Simulation summary

Within HSE06 ΔSCF on r²SCAN geometries, an O atom (neighbours Ga at 1.84 Å (which has 4 O), Zn at 1.91 Å (4 O), Zn at 2.01 Å (3 O); 3.02 Å from the defect) at interstitial H (charge -1; as H on metal; nearest metals Zn at 1.7 Å, Zn at 1.8 Å, Ga at 3.3 Å, In at 3.5 Å and In at 3.6 Å) in low-density non-crystalline InGaZnO4 (mass density 5.24 g/cm³) (remark: not checked against measurements; a learned potential made the glass; usually not the lowest form at this charge; includes a lasting rearrangement of the glass; without the cell's charged background, about 0.2 eV higher per unit of positive charge) is found to have an O 1s core-level shift (CLS) from the mean O binding energy in the pristine film of 0.21 eV.